DFT results

We ran r2SCAN meta-GGA on the O-N pair (O_{i}–N_{Si}) in Si (q = -1) (remark: such values missed their lab check; one k-point can split like atoms by about 0.3 eV; the frozen core may make Si's shifts 10 to 20% too large) and found that its Si 2p initial-state CLS (binding-energy scale, perfect-crystal reference) of one atom at a distance of 1.0 Å from the defect centre is 0.72 eV, its Si 2p initial-state CLS (binding-energy scale, perfect-crystal reference) of one atom at a distance of 2.2 Å from the defect centre is 0.69 eV, its Si 2p BE(defective) − BE(pristine), initial state only, single atom, 4th highest value of 4 kinds of site at 3.0 Å from the defect centre is -1.13 eV, its initial-state Si 2p core-level binding energy shift relative to pristine bulk for an atom 3.0 Å from the defect center (3rd highest value among 4 inequivalent site types at that distance) is -0.48 eV, its silicon 2p initial-state chemical shift in binding energy, referenced to the perfect lattice, for the atom with the 2nd highest value among 4 distinct kinds lying 3.0 Å from the centre of the defect is 0.21 eV and its Si 2p binding energy shift from the defect-free crystal in the initial-state approximation, for one atom 3.0 Å from the defect centre (highest value of 4 site types at this distance) is 0.44 eV.
When a Cu interstitial (Cu_{i}) in 4H-SiC (4H polytype, charge state +1) is calculated with r2SCAN meta-GGA (remark: such values missed their lab check; the frozen core may make Si's shifts 10 to 20% too large), the average change in silicon 2p binding energy from its perfect-crystal value for 6 atoms 2.3 Å from the defect center (initial-state approximation) is 0.74 eV.
When a Pt interstitial (Pt_{i}) in alpha-quartz SiO2 (P3_221) (q = 0) is calculated with r2SCAN meta-GGA (remark: such values missed their lab check; the frozen core may make Si's shifts 10 to 20% too large), the Si 2p initial-state CLS (binding-energy scale, perfect-crystal reference) of one atom at a distance of 2.3 Å from the defect centre is -0.03 eV, the Si 2p initial-state CLS (binding-energy scale, perfect-crystal reference) of one atom at a distance of 2.7 Å from the defect centre is 0.09 eV, the average change in silicon 2p binding energy from its perfect-crystal value for 2 atoms 3.0 Å from the defect center (initial-state approximation) is 0.55 eV and the Si 2p initial-state CLS (binding-energy scale, perfect-crystal reference) of one atom at a distance of 3.3 Å from the defect centre is 0.20 eV.